Simulation summary

compound; symmetry; system; method; remark; result
Nb2PtAl3; Cmmm, No. 65; ε_biax = +2% in the (001) plane; GGA-PBEsol; without LO-TO splitting; highest-frequency Γ mode without LO–TO splitting 341 cm-1
Mg2Ge2PN3; C2, No. 5; -; r²SCAN; -; theoretical band gap 1.80 eV